## a-InGaZnO4 (cooling rate 3 K/ps), O atom (bonded to 2 Ga and 1 Zn; 2.77 Å from the defect) at an O vacancy holding one H (charge +1; as H on metal; the missing O was bonded to 3 In and 1 Zn; nearest metals Zn at 2.0 Å, In at 2.0 Å, In at 2.7 Å, In at 3.1 Å and Ga at 3.3 Å)
HSE06 on r2SCAN geometries results
remark: such values missed their lab check; a learned potential made the glass
quadrupole coupling C_Q of ¹⁷O: 2.87 MHz

## OH-terminated α-cristobalite SiO2(101), 4.9 single SiOH/nm², reaction O-SiCl3* + H2O → O-SiCl2(OH)* + HCl (co-reactant's ligand exchange; following O-H* + SiCl4 → O-SiCl3* + HCl; the grafted Si is bonded to one O of the surface), 1.63 nm² supercell
ωB97M-V//r2SCAN+rVV10 results
remark: not checked against measurements
adsorption energy before reaction (negative if bound): -0.67 eV
reaction energy (from the separated reactants to the separated products): -0.32 eV
reaction energy (from the separated reactants to the separated products, at the best site found): -0.46 eV
reaction energy (from the separated reactants to the adsorbed products, before desorption): -0.78 eV
desorption energy of the gaseous product: 0.46 eV